DFT results

HSE06 predicts that SrNiPdGaSi in Pma2 (m/n superlattice, m = 2, n = 2) has a volume of 18.1 Å³/atom.
r2SCAN gives Ge4N4SO in Cm a volume of 14.6 Å³/atom.
sX-LDA predicts that AgAu in Pm-3m (m/n superlattice, m = 1, n = 1) has a volume of 17.4 Å³/atom.
LDA predicts that ordered Mg₀.₅Cd₀.₅Te in P4/mmm (m/n superlattice, m = 1, n = 1) has a volume of 25.8 Å³/atom.
r2SCAN+D3(BJ) predicts that GaBiS in C2/m has a volume of 27.0 Å³/atom.
PBEsol gives TiGaRuIr in F-43m (m/n superlattice, m = 1, n = 1) a volume of 13.8 Å³/atom.
r2SCAN predicts that IrGeP in Pmn2₁ has a volume of 15.9 Å³/atom.
HSE06 predicts that ordered NaCuBr₀.₅Cl₀.₅I in P3m1 (m/n superlattice, m = 1, n = 1) has a volume of 30.7 Å³/atom.
HSE06 gives PtAlIn in P4/nmm (1 + 1 superlattice) a volume of 19.4 Å³/atom.
PET-OMat-S (machine-learned potential) predicts that MgCdY6Al4 in P4/mmm (1 + 1 superlattice) has a volume of 24.5 Å³/atom.
MACE-MPA-0 (machine-learned potential) gives MnCu₄ZnGa₂ in P4/mmm a volume of 13.3 Å³/atom.
BEEF-vdW gives CuInSeS in Pm (m/n superlattice, m = 2, n = 2) a volume of 24.1 Å³/atom.